First-principles data

TaNb2P3 [Imm2, no. 44] by r2SCAN => cell volume per atom 15.9 Å3/atom
1T-titanium(IV) sulfide, +1.2% [1-100]/[11-20] shear strain by rVV10 => density of states within about 0.2 eV of the Fermi energy 0.147 states/eV per atom, strain energy Es 0.460 meV atom⁻¹, shearing stress 0.635 GPa
CsKTa2O6 [Fm-3m, no. 225] by LDA (remark: doubtful: the cell and its end members may not have kept one structure) => mixing energy relative to KTaO3 and CsTaO3 in the Pm-3m structure 14.59 meV atom⁻¹
Cd2ZnS2Te [I-4m2, no. 119] by PBEsol => computed minimum direct band gap 0.588 eV
NaLa2TaS6 [P2_1/c, no. 14] by PBEsol => formation energy from the elements -1.66 eV/atom
RbNaMgO2 [C2/c] by PBEsol => bulk modulus B0 54 GPa
Fe6GaGe [P4/mmm, no. 123] by MACE-MPA-0 (machine-learned potential) => bulk modulus B0 159 GPa
Ga3AlAs2Sb2 [Cmm2, no. 35] by HSE06 => computed minimum direct band gap 0.831 eV